vacuum-separated ZrO2 (011) slab containing 4 cation planes and constructed from the non-centrosymmetric orthorhombic structure (space group Pca2_1), polar axis along c, 3 H2O adsorbed on each surface and 1 H⁺ transferred from the positive to the negative surface per 38 Å² cell
functional: r2SCAN+rVV10
remark: not checked against measurements; some molecules are loosely bound and turn easily; sensitive to the arrangement of H; the k-mesh can miss a band edge
electron affinity (polarization's positive face): 1.52 eV

vacuum-separated HfO2 (111) slab containing 5 cation planes and constructed from the non-centrosymmetric orthorhombic structure (space group Pca2_1), 1×2 slab, polar c axis, OH⁻ and H⁺ adsorbed on the positive and negative faces respectively, 3 of each per 90 Å² cell
functional: one-shot HSE06 on r2SCAN+rVV10 orbitals and geometries
remark: not checked against measurements; sensitive to the arrangement of H; the k-mesh can miss a band edge
electron affinity (from the bulk band edge, polarization's positive face): 1.29 eV

antipolar o-Hf0.5Zr0.5O2 (100) film (Pbca, freestanding, 6 cation layers thick), 1 O replaced (2 Cl for each) per 27 Å² surface cell per side, layer-by-layer Hf/Zr ordering, indices of the 10.0 × 5.2 × 5.1 Å bulk cell
functional: HSE06 on r2SCAN+rVV10 geometries
remark: not checked against measurements; the k-mesh can miss a band edge
electron affinity (from the bulk band edge, mean of both faces): 4.15 eV